Computed values

1. Ti3Mo2Al (P4/mmm), (101) surface plane, 12.1 Å film: PBEsol electronic density of states near the Fermi level (within about 0.2 eV) 1.078 states/eV per atom